Simulation summary

- CuAl2 in I4/mcm, No. 140, zinc atoms randomly occupying aluminum lattice sites, concentration 37% on the aluminum sublattice, 24.8 per 100 sites overall: DFT-PBEsol shortest Zn–Zn distance 2.62 Å, smallest separation between any zinc atom and its nearest copper neighbour 2.52 Å, smallest separation between any zinc atom and its nearest aluminum neighbour 2.63 Å, shortest Cu–Cu distance 2.33 Å, smallest separation between any copper atom and its nearest aluminum neighbour 2.50 Å, shortest Al–Al distance 2.68 Å